First-principles data

When SrHF [Pnma] (start: r²SCAN) is calculated with GW (G₀W₀@r²SCAN), the theoretical energy band gap is 7.34 eV. When Ti12Hg7Sr5O36 [Immm] is calculated with DFT (r2SCAN), the theoretical EP at the smallest direct gap is 0.00 eV. We ran DFT (r2SCAN) on RbAsH2 [Pc] and found that its total magnetic moment per atom is 0.00 μ_B/atom. We ran DFT (PBEsol) on ZnRhMgLi [F-43m] and found that its crystallographic density Dx is 5.84 g/cm³ and its Fermi-level density of states is 0.32 per eV per atom. When tantalum pentafluoride [C2/m] is calculated with hybrid DFT (HSE06), the total magnetic moment per atom is 0.00 μ_B/atom. When Sr3Pt [Cmcm] is calculated with DFT (r2SCAN), the width of the hyperbolic energy window is 0.00 eV, the chroma in the L*a*b* color space is 20, the CIE L* is 80, the redness (a*) is -3, the b* component in CIE L*a*b* color space is 20 and the minimum plasma frequency over polarization directions is 1.75 eV. When TiMo2Sn [I4/mmm] is calculated with DFT (r2SCAN), the volume per atom is 16.9 Å3/atom. When Mg5SiSb2 [R-3m] is calculated with hybrid DFT (HSE06), the theoretical Eg (direct) is 1.62 eV. When Li2Zr(CN2)3 [R-3c] is calculated with DFT (r2SCAN), the optical dielectric constant is 4.49. When InIO4 [Cmcm] is calculated with r²SCAN+rVV10, the volume per atom is 13.3 Å3/atom. When CdAu2Y [Fm-3m] is calculated with linear response in PBEsol, the electron-phonon coupling constant λ is 0.83. When Rh2NaKO4 [P2/m] is calculated with hybrid DFT (HSE06), the theoretical energy band gap is 2.81 eV.